Computed values

According to DFT (r2SCAN), an H interstitial defect near the Al₂O₃–Al₀.₂₅Ga₀.₇₅N(0001) interface (z = 4.6 Å into the a-Al₂O₃ from interface 2, Al₀.₂₅Ga₀.₇₅N N face (0001̄) against amorphous Al₂O₃, coordination 1 O (q = +1) and 1 Al (q = -1)) (remark: one site in one model; a metastable level in HSE06; the same calculation in HSE06 missed its lab check) has a thermodynamic charge transition level ε(0/-1) referenced to the Al₀.₂₅Ga₀.₇₅N valence band maximum of 0.92 eV.

At the hybrid DFT (HSE06) level, an O vacancy in the near-interface region of SiO₂ on polar-face Al₀.₂₅Ga₀.₇₅N (a-SiO₂/Al₀.₂₅Ga₀.₇₅N(0001̄) N-face, interface 2, 5.8 Å into the a-SiO₂, site bonded to 2 Si) (remark: one site in one model; a metastable level; a nearby site is lower; a lower state of another sort isn't counted; this method missed its lab check) shows a thermodynamic charge transition level ε(+1/0) referenced to the Al₀.₂₅Ga₀.₇₅N valence band maximum of 1.18 eV, a trap depth below the Al₀.₂₅Ga₀.₇₅N conduction band edge, +1/0 transition of 2.54 eV, a +1/0 CTL referenced to the VBM of amorphous SiO₂ of 2.01 eV and an Ec − E(+1/0), amorphous SiO₂ of 5.46 eV.

At the TASK level, a Ga vacancy near the interface of Si₃N₄ on the polar faces of Al₀.₂₅Ga₀.₇₅N (depth 5.8 Å into Al₀.₂₅Ga₀.₇₅N from interface 1 (metal-face Al₀.₂₅Ga₀.₇₅N(0001)/Si₃N₄ interface), bonded to 4 N) (remark: one site in one model; a metastable level in HSE06; a broken-symmetry spin state; the same calculation in HSE06 missed its lab check) shows a thermodynamic charge transition level ε(+1/0) referenced to the Al₀.₂₅Ga₀.₇₅N valence band maximum of 0.30 eV.